crystal & case & functional & remark & result \\
\hline
indium gallium oxide (amorphous, 1 In per 5 Ga) & Ga atom (with a share of the trapped electrons; neighbours O at 1.90, 1.90 and 1.91 Å; nearest metal In at 2.65 Å; 1.7 Å from the defect) at an O vacancy holding one H (charge -1; as H on metal; the missing O was bonded to 1 In and 2 Ga; nearest metals Ga at 1.7 Å, In at 1.8 Å, Ga at 2.2 Å, Ga at 3.2 Å and Ga at 3.3 Å) & r2SCAN & not checked against measurements; a learned potential made the glass; metals trap two of the electrons, and in HSE06 such forms are almost never as stable as charge +1; without the cell's charged background, about 0.2 eV higher per unit of positive charge; with the core hole its sign may differ & initial-state Ga 1s binding-energy shift (relative to its element's mean in the defect-free film) -0.10 eV; initial-state Ga 1s binding-energy shift (relative to the same atom without the defect) -0.15 eV \\
m-ZrO$_2$ & Ba dopant on a Zr site, total magnetic moment 0 μB for q = 0 and 1 μB for q = -1 & HSE06 & one charge is never the lowest (negative U); from an extrapolated curve; such values missed their lab check & relaxation energy (charge 0, from the geometry of charge -1) 2.61 eV; Huang Rhys factor (charge 0, from the geometry of charge -1) 45; relaxation energy (charge -1, from the geometry of charge 0) 3.91 eV; Huang Rhys factor (charge -1, from the geometry of charge 0) 110 \\